Computed values

When Y3Rh2In(110) in P4/mmm (4.8 Å film) is calculated with HSE06 (remark: doubtful), the D(E) averaged from about 0.2 eV below to about 0.2 eV above EF is 0.419 states/eV per atom.

We ran rMS-RPBEl on the (10-10) surface of TaIrRh in P63/mmc (7.6 Å film) and found that its D(E) averaged from about 0.2 eV below to about 0.2 eV above EF is 0.677 states/eV per atom.

We ran OFR2 on Fe3Ga2 in R-3m and found that its D(E) averaged from about 0.2 eV below to about 0.2 eV above EF is 0.604 states/eV per atom, its spin polarization near the Fermi level is -34.26 % and its maximum atom-resolved spin moment is 2.334 Bohr magnetons.

When Pd4AgSn(100) in C2/m (16.8 Å film) is calculated with r²SCAN, the D(E) averaged from about 0.2 eV below to about 0.2 eV above EF is 0.421 states/eV per atom.

When a slab model of the (001) surface of SrPd5Bi2 (about 12 Å thick (on the ordered crystal's own axes), with As for the outermost Bi) is calculated with r²SCAN, the D(E) averaged from about 0.2 eV below to about 0.2 eV above EF is 0.689 states/eV per atom.

We ran SCAN+rVV10 on a slab model of the (001) surface of NiHfAs2 (about 13 Å thick (on the ordered crystal's own axes), with P for the outermost As) and found that its D(E) averaged from about 0.2 eV below to about 0.2 eV above EF is 0.437 states/eV per atom.

When the (100) surface of BaPd2Sb2 in P4/nmm (7.1 Å film) is calculated with GGA-PBEsol, the D(E) averaged from about 0.2 eV below to about 0.2 eV above EF is 0.703 states/eV per atom.

When Co2NiAl4 in R3m is calculated with GGA-PBEsol, the D(E) averaged from about 0.2 eV below to about 0.2 eV above EF is 0.644 states/eV per atom, the spin polarization near the Fermi level is -19.18 % and the maximum atom-resolved spin moment is 0.607 Bohr magnetons.

When a (0001) film of Pt3Au2 (about 12 Å thick ({111} on the underlying cubic axes), with Pd for the outermost Pt) is calculated with LDA, the D(E) averaged from about 0.2 eV below to about 0.2 eV above EF is 1.042 states/eV per atom.

When Ba3Au4(100) in Immm (10.9 Å film) is calculated with r²SCAN, the D(E) averaged from about 0.2 eV below to about 0.2 eV above EF is 0.625 states/eV per atom.

When Mg2Sc3Pd4 in P-3m1 is calculated with r2SCAN+SOC, the D(E) averaged from about 0.2 eV below to about 0.2 eV above EF is 0.699 states/eV per atom.

We ran HSE12 on a slab model of the (100) surface of V4Rh5 (about 8 Å thick ({110} on the underlying cubic axes)) and found that its D(E) averaged from about 0.2 eV below to about 0.2 eV above EF is 0.578 states/eV per atom.

When Sr2AgAl in P2_1/m is calculated with HSE06, the D(E) averaged from about 0.2 eV below to about 0.2 eV above EF is 0.478 states/eV per atom.

When Y3Ge2Si2(001) in C2/m (13.4 Å film) is calculated with HSE06, the D(E) averaged from about 0.2 eV below to about 0.2 eV above EF is 0.331 states/eV per atom.

We ran r²SCAN on the (110) surface of RuCu2Al3 in P4/mmm (12.8 Å film) and found that its D(E) averaged from about 0.2 eV below to about 0.2 eV above EF is 0.292 states/eV per atom.

We ran GGA-PBEsol on a slab model of the (010) surface of Zr2PtGe (about 8 Å thick (on the ordered crystal's own axes)) and found that its D(E) averaged from about 0.2 eV below to about 0.2 eV above EF is 0.781 states/eV per atom.